Calculated properties

Crystal; Space group; Case; experiment; Functional; Remark; Result
Y2Pt; Pnma; axes b < a < c; -; r²SCAN; -; "lattice constant a 7.149 Å; lattice constant b 4.796 Å; lattice constant c 8.812 Å"
rutile-structured TiO2 with Ti-site co-substitution of 1 Ba and 2 Ta per 16-f.u. supercell; -; lowest-energy configuration found, relaxed to zero stress, space group P1, parent rutile axes with a ≤ b; -; r²SCAN+rVV10; "not checked against measurements; the rutile cell is partly reconstructed; the rutile cell can't hold a distortion that may lower it"; "lattice constant a 4.663 Å; lattice constant b 4.694 Å; lattice constant c 3.044 Å; volume per formula unit 33.29 Å³; largest deviation of a cell angle from 90° 1.8 degrees"
zinc blende AlN doped with 37.5% Sc on the cation sites; -; fully relaxed, single Al30Sc18N48 SQS; -; PBEsol; -; lattice constant a 4.552 Å
polar orthorhombic (Pca21) ZrO2 with Ge on 6.25% of the cation sites and uncompensated vacancies on 1.56% of the O sites; -; stress-free, one quasi-random Zr30Ge2O63 cell; -; HSE06; not checked against measurements; "lattice constant a 5.288 Å; lattice constant b 5.045 Å; lattice constant c 5.088 Å"
polar orthorhombic (Pca2_1) HfO2, V on 12.5% of cation sites, compensating cation vacancies on 3.12% of cation sites; -; fully relaxed, single Hf27V4O64 SQS; -; PBEsol; not checked against measurements; "lattice constant a 5.273 Å; lattice constant b 4.974 Å; lattice constant c 5.044 Å"
orthorhombic Pd3NaSi2; Imm2, no. 44; c < a < b setting; -; r²SCAN; -; "lattice constant a 7.058 Å; lattice constant b 9.746 Å; lattice constant c 5.696 Å"
hexagonal Hf2S (dihafnium sulfide); P6_3/mmc, no. 194; -; a = 3.374, c = 11.788 Å (hexagonal); r²SCAN; -; "lattice constant a 3.380 Å; lattice constant c 11.750 Å"
anatase-phase TiO2 with 1 Al substituted for Ti and 1 H inserted interstitially in a cell of 8 formula units; -; lowest-energy configuration found, zero stress, space group P1, axes of the ideal anatase cell with a ≤ b; -; PBEsol; not checked against measurements; "lattice constant a 3.757 Å; lattice constant b 3.765 Å; lattice constant c 9.521 Å; volume per formula unit 33.66 Å³; largest deviation of a cell angle from 90° 0.3 degrees"
TiO2:Hf (rutile, 1 Hf_Ti in 8 f.u.); -; (110)-oriented film, in-plane lattice fixed to that of MoO2, space group Cm (No. 8), axes as in undistorted rutile, chosen so that a ≤ b; -; LDA; "not checked against measurements; for one orientation of the dopants"; "lattice constant a 4.740 Å; lattice constant b 4.740 Å; lattice constant c 2.758 Å; volume per formula unit 30.96 Å³; largest deviation of a cell angle from 90° 2.2 degrees"
polar orthorhombic (Pca21) Hf0.5Zr0.5O2 with Sc on 12.5% of the cation sites and Ta on 12.5% of the cation sites; -; stress-free, one quasi-random Hf12Zr12Sc4Ta4O64 cell; -; r²SCAN+rVV10; not checked against measurements; "lattice constant a 5.229 Å; lattice constant b 5.010 Å; lattice constant c 5.041 Å"
polar orthorhombic (Pca21) ZrO2; -; (101) film at 0% biaxial strain; -; PBEsol; not checked against measurements; "lattice constant a 5.256 Å; lattice constant b 5.051 Å; lattice constant c 5.070 Å"
sphalerite-structure ZnO:(Li,Ga) with 4.17 at.% Li and 4.17 at.% Ga relative to all cations; -; fully relaxed, single Zn44Li2Ga2O48 SQS; -; PBEsol; not checked against measurements; lattice constant a 4.540 Å